Calculated properties

Q: What does ωB97M-V/SMD//B3LYP-D4 with 12 explicit outer waters and a learned potential's vibrations give for the aqueous conversion of [Ti(C2O4)2(H2O)3] (pentagonal bipyramidal, singlet, ligand bound by 4 carboxyl O) to [Ti(C2O4)2(H2O)2] (octahedral, singlet, ligand bound by 4 carboxyl O) (balanced by liquid water; ligand, in any protonation state: oxalate) (remark: not checked against measurements; unsure by about 10 kJ/mol)?
A: The standard Gibbs energy difference (products − reactants) at 25 °C is 21.0 kJ mol⁻¹.